* Li$_{6}$BeO$_{4}$ (No. 186): GGA-PBEsol mean linear thermal expansion coefficient at 300 K (full QHA, PBEsol) 19.5 10⁻⁶/K, absolute ratio of negative- to positive-Grüneisen mode contributions to thermal expansion at 300 K (PBEsol) 0.00 %
* Ta$_{3}$V$_{3}$C (No. 227): GGA-PBEsol mean linear thermal expansion coefficient at 300 K (full QHA, PBEsol) 5.1 10⁻⁶/K, absolute ratio of negative- to positive-Grüneisen mode contributions to thermal expansion at 300 K (PBEsol) 0.00 %
* LaCuO$_{2}$ (No. 194): GGA-PBEsol mean linear thermal expansion coefficient at 300 K (full QHA, PBEsol) 3.1 10⁻⁶/K, absolute ratio of negative- to positive-Grüneisen mode contributions to thermal expansion at 300 K (PBEsol) 51 %